Simulation summary

amorphous InGaZnO₄, Ga atom (with a share of the trapped electrons; neighbours O at 1.85, 1.88 and 1.94 Å; nearest metal In at 2.69 Å; 3.0 Å from the defect) at interstitial H (charge -1; as a hydroxyl; nearest metals Ga at 2.4 Å, Zn at 2.7 Å, In at 2.7 Å, Ga at 2.9 Å and Ga at 3.0 Å)
functional: HSE06 ΔSCF on r²SCAN geometries
remark: not checked against measurements; a learned potential made the glass; metals trap two of the electrons, and in HSE06 such forms are almost never as stable as charge +1; includes a lasting rearrangement of the glass; without the cell's charged background, about 0.2 eV higher per unit of positive charge
core-level Ga 2p binding-energy shift (relative to its element's mean in the defect-free film): -0.58 eV

dissociation of gaseous W(NO) into W and NO
functional: B2GP-PLYP-D3(BJ)//ωB97X-D3(BJ)
remark: not checked against measurements; a ground state's spin is unsure
bond dissociation energy at 0 K: 2.90 eV

hexagonal SiC (4H, P6₃mc) with 1.0×10²¹ Ge atoms/cm³ occupying 2.08% of the Si positions, periodically repeated neutral dopants, h site coordinated by 4 C, r2SCAN lattice constants of the pristine host, site symmetry 3m, no SOC
functional: TASK on r²SCAN geometries
remark: not checked against measurements; another form is close in energy, and other methods may prefer it
dopant scattering potential for electrons (rms matrix element times cell volume, between states 1.18 Å⁻¹ apart and 0.00 eV from the band edge): 10 eV Å³

Si(100)-(2×1), with one OH and one H on each dimer, and every OH on the same side of the row, N atom (bonded to 2 C and Ta; N-C 1.45 Å, N-Ta 2.06 Å; one of 4 alike) of intact adsorbed Ta(NMe2)5, coverage 0.85 per nm²
functional: HSE06 ΔSCF on r²SCAN+rVV10 geometries
remark: not checked against measurements
core-level N 1s binding-energy shift (relative to N bonded to 2 C and Ta in gaseous Ta(NMe2)5, 1.44, 1.45 and 2.03 Å from its heavy neighbours): -0.80 eV

α-AlF3(01-12) with one added AlF3 unit, reaction Al(NMe2)2* + F* + HNMe2(g) → Al(NMe2)3* + HF(g) at the added Al atom (originally bonded to 5 F), 1.92 nm² cell
functional: rev-vdW-DF2//r²SCAN+rVV10
remark: not checked against measurements
reaction energy of the ligand's uptake: 1.23 eV

dissociation of surface-bound cyclo[C(CHCH₂)CHCHCHCH] into cyclo[C(CHCH)CHCHCHCH]* and H* on RuAl(100) terminated by Al
functional: rev-vdW-DF2
remark: not checked against measurements
reaction energy (each species adsorbed separately): 0.70 eV

clean (101̄0) surface of InN, reaction NH3(g) → NH2* + H* (dissociative adsorption; NH2 goes to the In atom and H to the N atom) at two bonded surface atoms (bare In and bare N), periodic surface cell, 1.61 nm²
functional: r²SCAN+rVV10
remark: not checked against measurements
adsorption energy before reaction (negative if bound): -1.47 eV
reaction energy (from the separated reactants to the product): -2.31 eV

dissociation of BCl₂I into BCl₂ and I in the gas phase
functional: ωB97M-V//ωB97X-D3(BJ)
remark: not checked against measurements
bond dissociation energy at 0 K: 3.41 eV

gas-phase reaction Rh(iPr-amd)(chd) → Rh(chd) + iPr-amd, chd: 1,3-cyclohexadiene, iPr-amd: N,N'-diisopropylacetamidinato
functional: a collision-limit estimate on ωB97M-V//PBE0-D3(BJ)
remark: not checked against measurements; unsure, as CCSD(T) disagrees; a structure keeps a stray imaginary mode
log10 of an upper bound on the high-pressure rate constant in s⁻¹ (200 °C): -23.6
log10 of an upper bound on the high-pressure rate constant in s⁻¹ (300 °C): -15.8
log10 of an upper bound on the high-pressure rate constant in s⁻¹ (400 °C): -10.2

PF₃ adspecies on the Si termination of CoSi₂(111)
functional: rev-vdW-DF2
shortest bond from adsorbate P to surface Co: 2.08 Å
F-P bond length within the adsorbate: 1.58 Å

vanadium carbide VC [No. 225], Hᵢ diffusion, tunneling neglected
functional: r²SCAN + harmonic transition-state theory
remark: not checked against measurements; run without spin, though r2SCAN would give the crystal moments; most of the impurity would be trapped at vacancies, so a measured diffusivity would be lower
ratio of deuterium's diffusivity to hydrogen's (100 °C): 0.36
ratio of deuterium's diffusivity to hydrogen's (400 °C): 0.57
ratio of deuterium's diffusivity to hydrogen's (800 °C): 0.66

amorphous Si3N4 with 4.3 NH2 and 4.3 NH per nm², reaction N-H* + MoO2Cl2 → N-MoO2Cl* + HCl at a full inhibitor layer of benzotriazole (bound by benzotriazole + NH2* → C6H4N3* + NH3; 3.4 per nm²), 1.16 nm² cell, gas at 10 Pa
functional: transition-state theory on rev-vdW-DF2//r²SCAN+rVV10
remark: not checked against measurements; a higher saddle may lie on the way; an unconfirmed saddle; its edge-sharing tetrahedra may be unusually reactive; one patch of a glass that a learned potential made; the slab has a lower form; with estimated vibrations
log10 of the rate constant of the reaction from the adsorbed state in s⁻¹ (400 °C): 0.5

AlHF₂ on Al/Ir-terminated IrAl(110)
functional: r²SCAN+rVV10//rev-vdW-DF2
remark: the same calculation in rev-vdW-DF2 missed its lab check on binding energies; a bond is so stretched that an adsorbate may be little more than its pieces
harmonic free energy of adsorption at 10 Pa (200 °C): -2.22 eV
harmonic free energy of adsorption at 10 Pa (300 °C): -1.96 eV
harmonic free energy of adsorption at 10 Pa (400 °C): -1.71 eV

the aqueous cleavage of the Si-O bond of Si(C2H5)(OH)2-OSiH3 (a cluster model of a low-k film or a silane's monolayer) by acid hydrolysis with H3O⁺, 3 further explicit waters, etchant at 1 mol/L, associative path
functional: ωB97M-V/C-PCM//B3LYP-D4
remark: this method missed its lab check; probably too high, as the hydronium must stay beside the bond
Gibbs energy of the reactant complex relative to the separated reactants (25 °C): 34.4 kJ/mol
Gibbs energy of the first transition state relative to the separated reactants (Si-O forms and 2 H transfers, 25 °C): 91.5 kJ/mol
Gibbs energy of the intermediate relative to the separated reactants (adduct, 25 °C): 89.4 kJ/mol
Gibbs energy of the second transition state relative to the separated reactants (Si-O breaks and H transfer, 25 °C): 91.4 kJ/mol
Gibbs energy of the product complex relative to the separated reactants (25 °C): 55.5 kJ/mol

diffusion of Cr along the Σ9 (221)[11̄0] symmetric tilt grain boundary of fcc Au
functional: RPBE
remark: the same calculation in r2SCAN missed its lab check
energy of the substitutional Cr above the most stable state of Cr there: 0.00 eV
energy of the pair of substitutional Cr and a vacancy on Au sites above the most stable state of Cr there: 0.25 eV
energy of the Cr interstitial or interstitialcy above the most stable state of Cr there: 0.69 eV

free-standing α-Al₂O₃(112̄0) thin film (corundum, R3̄c, 6 cation layers), top and bottom surfaces each with 2 HCl added per 36 Å², Miller indices of the 4.8 × 4.8 × 13.0 Å cell
functional: one-shot HSE06 on r²SCAN+rVV10 orbitals and geometries
remark: not checked against measurements
surface energy (mean of both faces, relative to the crystal and free HCl at 0 K): 0.63 J/m2
energy relative to the bulk α (corundum, R-3c) phase and free HCl at 0 K: 116.1 meV per cation
energy change from the bare film (per HCl taken up, negative if favorable): -1.663 eV

bare Mo(110), C atom (in C2H6Al; bonded to 3 H and Al) of the adsorbed product of the step AlMe3 → AlMe2* + Me*, coverage 0.89 per nm²
functional: r²SCAN on r²SCAN+rVV10 geometries
remark: the product may have lower forms
Bader charge of C (ground state): -0.68 e
Bader charge of C (with the core hole, counting its charge): -1.36 e
adsorbate's gain of Bader electrons with the core hole (which overstates the charge transfer): 0.73

CH2N adsorbed on N/Ti-terminated TiN(100)
functional: RPBE//rev-vdW-DF2
remark: the same calculation in rev-vdW-DF2 missed its lab check
formation energy (against CH4(g), NH3(g) and H2(g)): 2.28 eV

Ga-substituted Pbca ZrO₂ (antipolar orthorhombic), Ga/(all cations) = 12.5%, compensating O vacancy site fraction = 3.12%, zero stress, one Zr₂₈Ga₄O₆₂ special quasirandom structure (SQS)
functional: HSE06 on r²SCAN+rVV10 geometries
remark: not checked against measurements; the polar phase is strongly distorted
highest filled level relative to the polar Pca21 phase's (aligned at the anions): 0.02 eV
lowest empty level relative to the polar Pca21 phase's (aligned at the anions): -0.14 eV

formation of cyclo[CH(Si)CHCHCHCH]* and I* from cyclo[CH(SiI)CHCHCHCH]* on the Si termination of IrSi(011) (lattice constants b < a < c)
functional: RPBE//rev-vdW-DF2
remark: not checked against measurements
reaction energy (each species adsorbed separately): -0.24 eV

C₂H₆ on Ni-terminated delta-Ni₂Si(100) (axes b < a < c)
functional: rev-vdW-DF2
zero-point energy change on adsorption: 0.01 eV
net Bader charge on the adsorbate: 0.01 e
work function change on adsorption (one adsorbate per 1.05 nm²): -0.44 eV
highest harmonic wavenumber of the adsorbate: 3016 cm-1

gas-phase reaction Si(nPr)Cl3 → SiHCl3 + propene
functional: r²SCAN-D4//PBE0-D3(BJ)
remark: not checked against measurements
reaction enthalpy at 298 K: 140.1 kJ/mol

e + SiH₂FBr → Br + SiH₂F+ + 2e (dissociative ionization, gas phase)
functional: CCSD(T)//ωB97X-D3(BJ)
remark: not checked against measurements
thermochemical threshold energy at 0 K: 12.16 eV

the aqueous cleavage of the Si-H bond of Si(SiH3)(SnH3)(OH)-H (a cluster model of SiGeSn) by HF2⁻, 3 further explicit waters, etchant at 1 mol/L, direct path with no adduct
functional: PBE0-D3(BJ)/SMD//B3LYP-D4
remark: this method missed its lab check; the change with temperature is unreliable; a lower path may exist
log10 of the Eyring rate per bond in s⁻¹ (80 °C, 1 mol/L of etchant): -5.7

La₂O₃ (0001) facet (hexagonal phase, hydroxylated with OH, rearranged) after an areal HCl uptake of 0.8 nm⁻², 1.20 nm^2 surface supercell
functional: r²SCAN+rVV10
number of broken back bonds in the cell: 0.0

CF₂⁺ + CF₂ + 2e⁻ channel in electron ionization of gaseous C₂F₄, parent molecule: tetrafluoroethylene
functional: r²SCAN-D4//ωB97X-D3(BJ)
thermochemical threshold energy at 0 K: 14.22 eV

the intermediate in the aqueous oxidation of the Si-Si bond of SiH(SiH3)2-SiH3 (a cluster model of silicon) by H2O2 with NH3, 3 further explicit waters, etchant at 1 mol/L, its parts already together, multistep oxidation; at this point: with the bond whole
functional: ωB97M-V/SMD//B3LYP-D4
Si-Si Wiberg bond order (bond to the leaving group): 0.92
intrinsic atomic orbital charge on the central Si: -0.04 e
intrinsic atomic orbital charge on the leaving Si: 0.53 e

the gas-phase dissociative ionization e⁻ + Ga(GeH3)Cl2 → GaCl2⁺ + GeH3 + 2 e⁻
functional: PBE0-D3(BJ)//ωB97X-D3(BJ)
remark: not checked against measurements
thermochemical threshold energy at 0 K: 10.96 eV

reactant complex of the gas-phase reaction HfCpCl3 + SiF(OSiH3)3 → HfCpCl2F + SiCl(OSiH3)3, singlet; second reactant: a molecular model of a fluoride; surface modeled: silica
functional: ωB97X-D3(BJ)
Si-Cl distance (bond that the reaction forms): 3.50 Å
Si-Cl Mayer bond order (bond that the reaction forms): 0.03

reaction Rh(CH2CHCHCH2)(Cp)* + O* → Rh(CH2CHCHCH)(Cp)* + OH* on Rh(111)
functional: RPBE//rev-vdW-DF2
activation barrier from the separately adsorbed reactants: 1.81 eV

zinc-blende GaSb [No. 216], Mn(Ga)
functional: DD-RSH-CAM
remark: an unsure finite-size correction; spin-orbit coupling matters here, and is left out; may be too deep; less sure for a partly filled d or f shell; this method missed its lab check
transition level above valence band (0/-1): 0.13 eV
transition level below conduction band (0/-1): 0.89 eV

amorphous organosilica (SiCOH) with a quarter of its siloxane linkages replaced by Si-CH₂-Si (represented by Si₃₂C₁₆O₄₈H₃₂), one H2O molecule
functional: transition-state theory on rev-vdW-DF2 on r²SCAN+rVV10 geometries
remark: not checked against measurements; the glass is a bond-switching model; uncertain by an order of magnitude or more; a real film may be far more permeable
log10 of the permeability in mol/(m s Pa) (dilute gas, 200 °C, median over 5 cells): -17.5
log10 of the permeability in mol/(m s Pa) (dilute gas, 400 °C, median over 5 cells): -16.6